Hg₄Se₃Te [P3m1]; DFT-PBEsol; volume: 30.4 Å³ per atom
Ge₂Bi₂Te₅ [Cm], +2.25% uniaxial strain along [100]; PET-MAD-S 1.6 (machine-learned potential); volume: 33.8 Å³ per atom